Calculations on a Si atom (in Cl4Si2; bonded to Cl and Si, and to 2 O of the surface) of the adsorbed product of the step O-H* + O-Si(SiCl3)Cl2* → (O)2Si(SiCl3)Cl* + HCl (earlier: Si2Cl6 binds at O-H and loses Cl as HCl; SiCl3 = trichlorosilyl) on amorphous SiO₂ with 4.1 OH groups/nm² (adsorption density 0.69 nm⁻²) with r2SCAN on r2SCAN+rVV10 geometries (remark: one small patch, and a learned potential made the glass; the surface is metastable, as it has a lower form; the product may have lower forms) yield a Si Bader charge (ground state) of 2.51 e, a Bader atomic charge q(Si) in the core-hole final state, hole charge counted of 1.95 e and an adsorbate's uptake of Bader electrons in response to core ionisation (overstates the charge transfer) of 0.38. Calculations on a surface Si atom (bonded to 2 Si, and to O of the adsorbate; 1.4 Å below the adsorbate-free surface's top heavy atom) beside intact adsorbed MoO2Cl2 on Si(100)-(2×1), with one F on each dimer atom (coverage 0.85 per nm²) with r2SCAN on r2SCAN+rVV10 geometries (remark: a bond of the surface opens) yield a Si Bader charge (ground state) of 0.86 e and a Bader atomic charge q(Si) in the core-hole final state, hole charge counted of -0.07 e.